orthorhombic CuPdCo6 (Pmm2, #25) by PET-OMat-S (machine-learned potential) (remark: without LO-TO splitting) -> highest Γ-point phonon frequency 294 cm⁻¹
monoclinic CuCaF6 (C2/m, #12) by SevenNet-0 (machine-learned potential) (remark: without LO-TO splitting) -> highest Γ-point phonon frequency 550 cm⁻¹